| Formula | Theory | Remark | Result |
|---|---|---|---|
| Cd0.75Zn0.25Se/Hg0.375Cd0.1875Mg0.4375S0.6875Se0.3125 heterostructure, (001) orientation, at the in-plane lattice constant of InP | HSE06+SOC | - | electron barrier from the first layer into the second -0.0704 eV; hole barrier from the first layer into the second 0.388 eV; calculated first layer's gap 1.51 eV; calculated second layer's gap 1.82 eV |
| Zn0.75Mg0.25Se0.25Te0.75/CdSe on GaSb(110) | HSE06+SOC | - | electron barrier from the first layer into the second -1.06 eV; hole barrier from the first layer into the second 0.501 eV; calculated first layer's gap 1.95 eV; calculated second layer's gap 1.39 eV |
| Sn0.125Ge0.875/Ge0.9375Si0.0625 heterostructure, (001) orientation, at the in-plane lattice constant of Ge0.9Sn0.1 | HSE06+SOC | - | electron barrier from the first layer into the second 0.191 eV; hole barrier from the first layer into the second 0.101 eV; calculated first layer's gap 0.280 eV; calculated second layer's gap 0.572 eV |
| Al0.5In0.5As/In0.875Ga0.125As0.625P0.375 heterostructure, (001) orientation, at the in-plane lattice constant of InAs0.75P0.25 | HSE06+SOC | - | electron barrier from the first layer into the second -0.472 eV; hole barrier from the first layer into the second -0.0796 eV; calculated first layer's gap 1.14 eV; calculated second layer's gap 0.584 eV |
| InAs0.0625P0.9375/In0.625Al0.375P0.6875Sb0.3125 on InAs(001) | HSE06+SOC | - | electron barrier from the first layer into the second 0.434 eV; hole barrier from the first layer into the second -0.283 eV; calculated first layer's gap 0.947 eV; calculated second layer's gap 1.10 eV |
| MgSe/AlSb on GaAs0.125Sb0.875(110) | HSE06+SOC | this method failed a lab check: barrier for electrons | electron barrier from the first layer into the second 0.329 eV |
| Cd0.8125Zn0.1875Se/Hg0.375Cd0.125Mg0.5S0.625Se0.375 heterostructure, (001) orientation, at the in-plane lattice constant of Zn0.125Cd0.875Se | HSE06+SOC | - | electron barrier from the first layer into the second 0.0529 eV; hole barrier from the first layer into the second 0.305 eV; calculated first layer's gap 1.48 eV; calculated second layer's gap 1.84 eV |
| Ge0.5Si0.5/Ge0.28125Si0.71875 heterostructure, (001) orientation, at the in-plane lattice constant of Ge0.5Si0.5 | HSE06+SOC | - | electron barrier from the first layer into the second -0.213 eV; hole barrier from the first layer into the second 0.128 eV; calculated first layer's gap 0.968 eV; calculated second layer's gap 0.883 eV |
| NaTaO3/SrHfO3 on KTaO3(001) | a dielectric-dependent hybrid+SOC | this method failed a lab check: barrier for electrons | electron barrier from the first layer into the second 2.01 eV |
| β-Al0.5In0.25Ga1.25O3/β-In0.5Al1.5O3 heterostructure, (010) orientation, at the in-plane lattice constant of β-Ga2O3 | a dielectric-dependent hybrid+SOC | - | electron barrier from the first layer into the second 0.573 eV; calculated first layer's gap 5.17 eV; calculated second layer's gap 6.08 eV |
| ZnSe/ZnS0.5625Se0.1875Te0.25 heterostructure, (110) orientation, at the in-plane lattice constant of GaAs | HSE06+SOC | - | electron barrier from the first layer into the second 0.0505 eV; hole barrier from the first layer into the second -0.236 eV; calculated first layer's gap 2.32 eV; calculated second layer's gap 2.13 eV |
| Cd0.75Hg0.25Te/CdTe0.8125Se0.1875 heterostructure, (001) orientation, at the in-plane lattice constant of Cd0.625Mg0.375Te | HSE06+SOC | - | electron barrier from the first layer into the second 0.151 eV; hole barrier from the first layer into the second 0.196 eV; calculated first layer's gap 0.801 eV; calculated second layer's gap 1.15 eV |
| LaInO3/Bi0.5La0.5ScO3 heterostructure, (001) orientation, at the in-plane lattice constant of LaInO3 | a dielectric-dependent hybrid+SOC | this method failed a lab check: barrier for electrons | electron barrier from the first layer into the second -0.446 eV |
| In0.1875Al0.125Ga0.6875As/In0.625Al0.375As0.4375P0.5625 heterostructure, (001) orientation, at the in-plane lattice constant of In0.625Al0.375As | HSE06+SOC | - | electron barrier from the first layer into the second 0.386 eV; hole barrier from the first layer into the second 0.412 eV; calculated first layer's gap 0.707 eV; calculated second layer's gap 1.51 eV |
| Al0.375In0.625As/Cd0.6875Hg0.3125S heterostructure, (110) orientation, at the in-plane lattice constant of InP | HSE06+SOC | this method failed a lab check: barrier for electrons | electron barrier from the first layer into the second -0.613 eV |
| InP/Ga0.25In0.75P heterostructure, (001) orientation, at the in-plane lattice constant of Ga0.25In0.75P | HSE06+SOC | - | electron barrier from the first layer into the second 0.0728 eV; hole barrier from the first layer into the second 0.0838 eV; calculated first layer's gap 1.41 eV; calculated second layer's gap 1.57 eV |
| In0.25Al0.0625Ga0.6875As0.3125Sb0.6875/In0.625Ga0.375As on InP(001) | HSE06+SOC | - | electron barrier from the first layer into the second -0.587 eV; hole barrier from the first layer into the second 0.618 eV; calculated first layer's gap 0.505 eV; calculated second layer's gap 0.536 eV |
| Si/Sn0.125Si0.875 heterostructure, (110) orientation, at the in-plane lattice constant of Ge | HSE06+SOC | - | electron barrier from the first layer into the second 0.128 eV; hole barrier from the first layer into the second -0.155 eV; calculated first layer's gap 0.845 eV; calculated second layer's gap 0.817 eV |
| GaP0.6875As0.3125/GaP heterostructure, (001) orientation, at the in-plane lattice constant of GaP | HSE06+SOC | - | electron barrier from the first layer into the second 0.00824 eV; hole barrier from the first layer into the second 0.271 eV; calculated first layer's gap 1.94 eV; calculated second layer's gap 2.22 eV |
| AlSb/Ga0.625In0.375Sb heterostructure, (001) orientation, at the in-plane lattice constant of Ga0.625In0.375Sb | HSE06+SOC | - | electron barrier from the first layer into the second -0.679 eV; hole barrier from the first layer into the second -0.418 eV; calculated first layer's gap 1.35 eV; calculated second layer's gap 0.252 eV |
| InSb0.5625P0.4375/In0.375Ga0.625As0.3125Sb0.6875 heterostructure, (001) orientation, at the in-plane lattice constant of GaSb | HSE06+SOC | - | electron barrier from the first layer into the second 0.0182 eV; hole barrier from the first layer into the second -0.0854 eV; calculated first layer's gap 0.376 eV; calculated second layer's gap 0.308 eV |
| YIn0.75Al0.25O3/SrZrO3 heterostructure, (001) orientation, at the in-plane lattice constant of KTa0.75Nb0.25O3 | a dielectric-dependent hybrid+SOC | this method failed a lab check: barrier for electrons | electron barrier from the first layer into the second 0.158 eV |
| Ge/Sn0.125Ge0.875 heterostructure, (110) orientation, at the in-plane lattice constant of Ge | HSE06+SOC | - | electron barrier from the first layer into the second -0.185 eV; hole barrier from the first layer into the second -0.266 eV; calculated first layer's gap 0.716 eV; calculated second layer's gap 0.266 eV |
| GaAs/In0.0625Al0.0625Ga0.875As heterostructure, (001) orientation, at the in-plane lattice constant of GaAs | HSE06+SOC | - | electron barrier from the first layer into the second -0.0453 eV; hole barrier from the first layer into the second 0.00483 eV; calculated first layer's gap 1.30 eV; calculated second layer's gap 1.26 eV |